Calculated properties

## hexagonal lanthanum(III) oxide (P-3m1), Bi incorporated on the La sublattice, N↑ − N↓ equivalent to 1 μB at q = -1 and 0 μB at q = -2
r2SCAN results
remark: one charge is never the lowest (negative U); the same atoms are lower as another defect; such values missed their lab check
E_rel (q = -1, from the q = -2 geometry): 1.07 eV
Huang–Rhys factor in charge state -1, starting from the geometry of charge state -2: 52
energy of the effective phonon mode at charge -1, 1D configuration coordinate for the -1/-2 transition: 16 meV
E_rel (q = -2, from the q = -1 geometry): 1.13 eV
Huang–Rhys factor in charge state -2, starting from the geometry of charge state -1: 44
energy of the effective phonon mode at charge -2, 1D configuration coordinate for the -1/-2 transition: 21 meV

## MoP (molybdenum monophosphide) (P-6m2), Zn diffusing by the vacancy mechanism, substituting for Mo, as a complex with a vacant Mo site
PBEsol on r2SCAN geometries results
remark: not checked against measurements; a structure wasn't relaxed in its final electronic state
binding energy of the solute–vacancy pair (positive values mean binding): 0.22 eV